Relaxed structures from a DFT study of MoO2Cl2 adsorbed on 4H-SiC(000-1), with one H on each top C atom

They can include metastable forms and reference structures, such as a clean host or a free molecule. Learned potentials proposed many of the starting structures, and made any amorphous part.

A slab (C48Cl2H24MoO2Si48), relaxed in r2SCAN+rVV10 with the first 36 atoms held:
125
Lattice="10.6518 0 0 -5.3259 9.2248 0 0 0 32" pbc="T T F"
H 0 0 5
H 5.326 0 5
H 2.663 1.537 5
H 7.989 1.537 5
H 0 3.075 5
H 5.326 3.075 5
H -2.663 4.612 5
H 2.663 4.612 5
H 0 6.15 5
H 5.326 6.15 5
H -2.663 7.687 5
H 2.663 7.687 5
Si 0 0 6.491
Si 5.326 0 6.491
Si 2.663 1.537 6.491
Si 7.989 1.537 6.491
Si 0 3.075 6.491
Si 5.326 3.075 6.491
Si -2.663 4.612 6.491
Si 2.663 4.612 6.491
Si 0 6.15 6.491
Si 5.326 6.15 6.491
Si -2.663 7.687 6.491
Si 2.663 7.687 6.491
C 3.551 0 7.114
C 8.877 0 7.114
C 0.888 1.537 7.114
C 6.213 1.537 7.114
C -1.775 3.075 7.114
C 3.551 3.075 7.114
C 0.888 4.612 7.114
C 6.213 4.612 7.114
C -1.775 6.15 7.114
C 3.551 6.15 7.114
C -4.438 7.687 7.114
C 0.888 7.687 7.114
Si 3.551 0 9.005
Si 8.877 0 9.005
Si 0.888 1.537 9.006
Si 6.214 1.537 9.005
Si -1.775 3.075 9.005
Si 3.551 3.075 9.005
Si 0.888 4.612 9.006
Si 6.214 4.612 9.006
Si -1.775 6.149 9.006
Si 3.551 6.149 9.005
Si -4.438 7.687 9.005
Si 0.888 7.687 9.005
C 0 0 9.64
C 5.326 0 9.639
C 2.663 1.537 9.64
C 7.989 1.537 9.639
C 0 3.075 9.64
C 5.326 3.075 9.64
C -2.663 4.612 9.64
C 2.663 4.612 9.64
C 0 6.149 9.64
C 5.326 6.149 9.64
C -2.663 7.687 9.64
C 2.663 7.687 9.639
Si 0 0 11.525
Si 5.326 -0.001 11.524
Si 2.663 1.537 11.524
Si 7.989 1.537 11.524
Si 0 3.074 11.525
Si 5.326 3.074 11.525
Si -2.663 4.612 11.525
Si 2.663 4.612 11.524
Si 0 6.149 11.525
Si 5.326 6.149 11.524
Si -2.663 7.687 11.524
Si 2.663 7.686 11.524
C 1.775 -0.001 12.154
C -0.887 1.537 12.154
C 4.438 1.537 12.154
C 1.776 3.074 12.153
C 7.101 3.075 12.154
C -0.888 4.612 12.156
C 4.438 4.612 12.155
C -3.551 6.15 12.153
C 1.776 6.149 12.154
C -0.888 7.687 12.154
C 4.438 7.687 12.154
C 1.775 9.223 12.151
Si 1.774 -0.001 14.048
Si 7.101 -0.001 14.042
Si 4.439 1.538 14.048
Si 9.764 1.535 14.049
Si 1.775 3.074 14.045
Si 7.1 3.073 14.049
Si -0.888 4.612 14.05
Si 4.439 4.611 14.048
Si -3.551 6.149 14.045
Si 1.776 6.149 14.046
Si -0.888 7.688 14.046
Si 4.439 7.688 14.048
C 5.327 -0.001 14.64
C 2.663 1.537 14.641
C 7.987 1.534 14.635
C 0.001 3.074 14.64
C 5.325 3.074 14.642
C 2.662 4.612 14.641
C 7.988 4.612 14.641
C 5.326 6.149 14.641
C 0.001 6.151 14.64
C -2.663 7.686 14.641
C 2.663 7.687 14.64
C -5.326 9.223 14.642
H 5.331 0.002 15.742
H 10.645 0.007 15.743
H 2.66 1.539 15.743
H 7.979 1.52 15.734
H 0.014 3.066 15.741
H 5.336 3.072 15.743
H 2.661 4.61 15.743
H 7.975 4.62 15.741
H 5.329 6.148 15.743
H 0.003 6.154 15.741
H -2.664 7.684 15.742
H 2.663 7.693 15.742
O 9.565 1.543 17.79
O 7.216 2.918 17.788
Cl -0.799 4.728 18.294
Mo 8.718 2.791 18.536
Cl 8.443 2.323 20.724

A slab (C48Cl2H24MoO2Si48), relaxed in r2SCAN+rVV10 with the first 36 atoms held:
125
Lattice="10.6518 0 0 -5.3259 9.2248 0 0 0 32" pbc="T T F"
H 0 0 5
H 5.326 0 5
H 2.663 1.537 5
H 7.989 1.537 5
H 0 3.075 5
H 5.326 3.075 5
H -2.663 4.612 5
H 2.663 4.612 5
H 0 6.15 5
H 5.326 6.15 5
H -2.663 7.687 5
H 2.663 7.687 5
Si 0 0 6.491
Si 5.326 0 6.491
Si 2.663 1.537 6.491
Si 7.989 1.537 6.491
Si 0 3.075 6.491
Si 5.326 3.075 6.491
Si -2.663 4.612 6.491
Si 2.663 4.612 6.491
Si 0 6.15 6.491
Si 5.326 6.15 6.491
Si -2.663 7.687 6.491
Si 2.663 7.687 6.491
C 3.551 0 7.114
C 8.877 0 7.114
C 0.888 1.537 7.114
C 6.213 1.537 7.114
C -1.775 3.075 7.114
C 3.551 3.075 7.114
C 0.888 4.612 7.114
C 6.213 4.612 7.114
C -1.775 6.15 7.114
C 3.551 6.15 7.114
C -4.438 7.687 7.114
C 0.888 7.687 7.114
Si 3.551 0 9.005
Si 8.877 0 9.005
Si 0.888 1.537 9.005
Si 6.214 1.537 9.005
Si -1.775 3.075 9.005
Si 3.551 3.075 9.005
Si 0.888 4.612 9.005
Si 6.214 4.612 9.005
Si -1.775 6.15 9.005
Si 3.551 6.15 9.005
Si -4.438 7.687 9.005
Si 0.888 7.687 9.005
C 0 0 9.639
C 5.326 0 9.64
C 2.663 1.537 9.64
C 7.989 1.537 9.64
C 0 3.075 9.639
C 5.326 3.075 9.64
C -2.663 4.612 9.64
C 2.663 4.612 9.64
C 0 6.149 9.639
C 5.326 6.15 9.64
C -2.663 7.687 9.639
C 2.663 7.687 9.64
Si 0 -0.001 11.523
Si 5.327 0 11.524
Si 2.663 1.537 11.524
Si 7.989 1.537 11.524
Si 0.001 3.075 11.523
Si 5.326 3.075 11.525
Si -2.663 4.612 11.524
Si 2.663 4.612 11.524
Si 0.001 6.149 11.523
Si 5.326 6.15 11.524
Si -2.663 7.687 11.523
Si 2.663 7.687 11.524
C 1.775 -0.001 12.153
C 7.101 0 12.153
C -0.887 1.537 12.152
C 4.439 1.537 12.155
C 1.775 3.075 12.153
C 7.101 3.075 12.155
C -0.887 4.612 12.153
C 4.438 4.612 12.154
C 1.776 6.149 12.154
C -3.551 6.15 12.153
C -0.888 7.686 12.152
C 4.439 7.687 12.154
Si 1.775 0 14.045
Si -0.887 1.537 14.043
Si 4.438 1.536 14.048
Si 1.775 3.075 14.045
Si 7.103 3.075 14.048
Si -0.887 4.613 14.045
Si 4.438 4.613 14.046
Si -3.551 6.15 14.045
Si 1.776 6.151 14.047
Si -0.887 7.686 14.043
Si 4.437 7.687 14.047
Si 1.777 9.222 14.047
C 0 0 14.641
C 2.661 1.538 14.639
C 7.991 1.536 14.637
C -0.001 3.075 14.64
C 5.326 3.075 14.642
C -2.662 4.614 14.639
C 2.663 4.612 14.641
C 5.326 6.149 14.641
C 0 6.15 14.641
C -2.662 7.688 14.64
C 2.664 7.686 14.641
C 0 9.223 14.637
H 10.649 0.001 15.742
H 2.658 1.538 15.739
H 8.005 1.528 15.737
H -0.002 3.073 15.742
H 5.321 3.084 15.744
H -2.661 4.617 15.739
H 2.664 4.612 15.743
H 5.326 6.149 15.743
H 0.001 6.153 15.742
H -2.66 7.688 15.742
H 2.659 7.694 15.742
H 0 9.207 15.737
O 1.788 9.188 17.773
Cl 4.219 1.334 18.235
Cl 7.458 3.148 18.238
Mo 6.425 1.194 18.691
O 6.641 0.804 20.307

A slab (C48Cl2H24MoO2Si48), relaxed in r2SCAN+rVV10 with the first 36 atoms held:
125
Lattice="10.6518 0 0 -5.3259 9.2248 0 0 0 32" pbc="T T F"
H 0 0 5
H 5.326 0 5
H 2.663 1.537 5
H 7.989 1.537 5
H 0 3.075 5
H 5.326 3.075 5
H -2.663 4.612 5
H 2.663 4.612 5
H 0 6.15 5
H 5.326 6.15 5
H -2.663 7.687 5
H 2.663 7.687 5
Si 0 0 6.491
Si 5.326 0 6.491
Si 2.663 1.537 6.491
Si 7.989 1.537 6.491
Si 0 3.075 6.491
Si 5.326 3.075 6.491
Si -2.663 4.612 6.491
Si 2.663 4.612 6.491
Si 0 6.15 6.491
Si 5.326 6.15 6.491
Si -2.663 7.687 6.491
Si 2.663 7.687 6.491
C 3.551 0 7.114
C 8.877 0 7.114
C 0.888 1.537 7.114
C 6.213 1.537 7.114
C -1.775 3.075 7.114
C 3.551 3.075 7.114
C 0.888 4.612 7.114
C 6.213 4.612 7.114
C -1.775 6.15 7.114
C 3.551 6.15 7.114
C -4.438 7.687 7.114
C 0.888 7.687 7.114
Si 3.551 0 9.005
Si 8.877 0 9.005
Si 0.888 1.537 9.005
Si 6.214 1.537 9.005
Si -1.775 3.075 9.005
Si 3.551 3.075 9.005
Si 0.888 4.612 9.006
Si 6.214 4.612 9.005
Si -1.775 6.15 9.005
Si 3.551 6.149 9.005
Si -4.438 7.687 9.006
Si 0.888 7.687 9.006
C 0 0 9.64
C 5.326 0 9.64
C 2.663 1.537 9.64
C 7.989 1.537 9.639
C 0 3.075 9.64
C 5.326 3.075 9.639
C -2.663 4.612 9.639
C 2.663 4.612 9.64
C 0 6.15 9.64
C 5.326 6.15 9.64
C -2.663 7.687 9.64
C 2.663 7.687 9.64
Si 0 0 11.524
Si 5.326 -0.001 11.525
Si 2.663 1.538 11.524
Si 7.989 1.537 11.523
Si 0 3.075 11.525
Si 5.326 3.075 11.524
Si -2.663 4.612 11.524
Si 2.663 4.612 11.524
Si 0 6.149 11.525
Si 5.326 6.149 11.525
Si -2.663 7.686 11.525
Si 2.663 7.687 11.524
C 1.775 0 12.153
C 7.101 -0.001 12.153
C -0.888 1.537 12.154
C 4.438 1.537 12.153
C 1.775 3.075 12.154
C 7.101 3.074 12.151
C -0.888 4.612 12.154
C 4.438 4.612 12.154
C -3.551 6.15 12.154
C 1.776 6.149 12.153
C -0.888 7.687 12.155
C 4.438 7.687 12.154
Si 1.775 0 14.044
Si 7.102 0 14.046
Si -0.887 1.538 14.048
Si 4.438 1.538 14.046
Si 1.774 3.075 14.048
Si 7.101 3.074 14.042
Si -0.888 4.61 14.048
Si 4.439 4.613 14.048
Si 1.776 6.149 14.045
Si 7.1 6.148 14.049
Si -0.888 7.687 14.049
Si 4.439 7.686 14.048
C 0 -0.001 14.641
C 5.327 0.001 14.64
C 2.663 1.536 14.641
C 7.988 1.538 14.64
C 0 3.074 14.642
C 5.326 3.075 14.64
C 2.663 4.612 14.641
C 7.987 4.609 14.635
C 0.001 6.149 14.64
C 5.325 6.149 14.642
C -2.664 7.687 14.64
C 2.662 7.687 14.641
H 5.328 0.003 15.741
H 2.662 1.534 15.742
H 7.989 1.543 15.742
H -0.007 3.082 15.743
H 5.331 3.077 15.742
H 2.66 4.614 15.742
H 7.979 4.596 15.734
H 0.015 6.142 15.74
H 5.336 6.148 15.743
H -2.677 7.696 15.74
H 2.661 7.685 15.742
H -5.323 9.223 15.742
O -1.083 4.637 17.793
O -3.438 6.003 17.787
Cl -0.807 7.828 18.266
Mo -1.933 5.888 18.531
Cl -2.2 5.439 20.724
